Calculated properties

formula, space group, system, method, remark, result
monoclinic IGZO (InGaZnO4), P2/m, "Zn antisite on the Ga site paired with a Zn antisite on the Ga site (Zn_Ga–Zn_Ga), Ga and Zn ordered in rows, charge 0, spin 1, about C2h symmetry, nucleus: O with 1 Zn at 1.93 Å and 3 In at 2.17 to 2.20 Å, 2.92 Å from the atom with the most spin, mean of 2 alike", hybrid DFT (HSE06), -, ¹⁷O HFC principal value Aii (lowest in magnitude) -0.31 MHz; principal component of A(¹⁷O) with the second-largest magnitude 0.40 MHz; ¹⁷O HFC principal value Aii (greatest in magnitude) -10.4 MHz; core-polarisation term of the isotropic ¹⁷O HFCC 3.16 MHz
Ru, P63/mmc, "solute Al on the (0001) surface, unreconstructed, with the A step (close-packed, with a square microfacet), on the vicinal (01-19) surface with terraces 10.5 Å wide on average, between A and B steps in turn, one Al per 8.1 Å of step, relative to Al in place of a top-layer Ru atom in the terrace's middle", r2SCAN+rVV10 on rescaled PBEsol geometries, not checked against measurements, "site energy for substitution of a step-edge Ru atom -0.12 eV; relative energy of the solute on a first-layer Ru lattice site at the base of the step 0.42 eV; site energy of the solute adsorbed at the step, with a bulk reservoir for the extra ruthenium atom 0.05 eV; site energy of the solute adsorbed on the terrace, with a bulk reservoir for the extra ruthenium atom 1.26 eV"
quartz (silicon dioxide), P3_221, "F atom occupying an O lattice site paired with an Al atom occupying a Si lattice site (F_O–Al_Si), charge -1, spin 1/2, about C1 symmetry, nucleus: Si with 3 O at 1.63 to 1.65 Å, with the most spin", r2SCAN on HSE06 geometries, this charge is never the stable one, N↑ − N↓ in the atom's Voronoi cell 0.547 electrons
a-In-Zn-O (cation ratio In:Zn = 1:1), -, "In atom (bonded to 6 O; 3.95 Å from the defect) at an O vacancy (charge 0; the missing O was bonded to 1 In and 3 Zn; nearest metals In at 1.5 Å, Zn at 1.7 Å, Zn at 2.4 Å, Zn at 2.4 Å and In at 3.4 Å)", HSE06 on r2SCAN geometries, "such values missed their lab check, which had only other elements; a learned potential made the glass", C_Q (e²qQ/h) of ¹¹⁵In 116 MHz
aluminum nitride (AlN), -, "Au atom occupying an Al lattice site (Au_Al), charge -2", PBEsol (partly with r2SCAN force constants) + T-matrix, "not checked against measurements; the defect's scattering is probably a little low; a weak resonance can come from the cell's size; from a small supercell, whose images affect the defect strongly; rough, as an atom is too loosely held to be harmonic", ν_res for phonon scattering 1.0 THz
"Si3N4(10-10) (β phase, NH2: 4.5 nm⁻², NH: 4.5 nm⁻²)", -, "Cl atom (no bond to the surface; accepting 3 H bonds from N) of reacted HCl (split into Cl (with no bond to the surface) and H (on N)), coverage 0.76 per nm²", PBEsol ΔSCF on r2SCAN+rVV10 geometries, "its lab check passed, but had no case like this; other products may be lower", "Cl 2p3/2 binding energy (referenced to the vacuum level of the adsorbate-free surface, calibrated to one measured line) 201.50 eV"
baddeleyite-type hafnium dioxide, -, "vacancy on the O sublattice paired with a Zr atom occupying a Hf lattice site (V_O–Zr_Hf), on the O site with 3 Hf neighbours at a mean 2.08 Å, net spin 0 μB at charge +2 and 1 μB at charge +1", HSE06 + one-dimensional multiphonon theory, "other routes probably dominate; such values missed their lab check badly, and real capture can be far faster", "electron capture cross-section σn at 300 K via direct multiphonon emission, defect charge q = +2 before capture 3.5e-17 cm²; electron capture cross-section σn at 150 K via direct multiphonon emission, defect charge q = +2 before capture 2e-17 cm²; electron capture cross-section σn at 450 K via direct multiphonon emission, defect charge q = +2 before capture 6.6e-17 cm²; nonradiative electron capture coefficient at 300 K, direct multiphonon emission, for a center initially in charge state +2 3.2e-10 cm³/s; thermal activation energy of σn near 300 K, electron capture at q = +2 0.04 eV"
Si36O75H6 model of amorphous SiO2 with a 1:6 OH-to-Si ratio, -, "one Ar atom, at one cell's bottleneck, in a ring of 10 Si and 10 O atoms, centred 0.64 Å from the nearest atom of the undisturbed glass, closest contact Ar to H 2.32 Å", r2SCAN on r2SCAN+rVV10 geometries, not checked against measurements; the glass is a bond-switching model, "bottleneck energy of the easiest permeation path through the glass, relative to the permeant in vacuum 2.04 eV; activation energy for diffusion, from the most stable site to the top of the easiest path through the glass 2.11 eV"